{"compound": "B20 MnSi", "space_group": "P213", "method": "rSCAN", "magnetic moment [μ_B/atom]": 1.01, "experimental value": "saturation moment per atom 0.2 μB (B20, spontaneous moment per Mn; helimagnetic in zero field)"}
{"compound": "Ag2CoSn", "space_group": "Pm", "system": "spins ferromagnetic", "method": "r²SCAN+rVV10", "magnetic moment [μ_B/atom]": 0.41}